Na2MgPt2O6 (space group C2/m) by hybrid DFT (HSE06) => calculated least direct gap 4.00 eV, calculated band gap with spin-orbit coupling 3.66 eV, calculated least direct gap with spin-orbit coupling 3.86 eV
monoclinic cesium strontium neptunium sulfide (Cs2Sr2NpS6) (space group No. 12) by hybrid DFT (HSE06) => calculated least direct gap 1.80 eV
rhombohedral Gd2H4S (space group No. 166) by hybrid DFT (HSE06) => calculated least direct gap 2.22 eV
monoclinic thallium silver vanadium chloride (Tl2AgVCl6) (space group No. 12) by hybrid DFT (HSE06) => calculated least direct gap 2.67 eV, calculated band gap with spin-orbit coupling 2.61 eV
monoclinic C13H13N3OS (space group No. 4) by r2SCAN+rVV10 => calculated least direct gap 2.29 eV
trigonal PdCuAsO6 (space group No. 163) by hybrid DFT (HSE06) => calculated least direct gap 0.55 eV
Gd3NbO7 (space group P-1) by hybrid DFT (HSE06) => calculated least direct gap 4.33 eV
CsCl3 (space group Pnma) by r2SCAN+rVV10 => calculated least direct gap 2.87 eV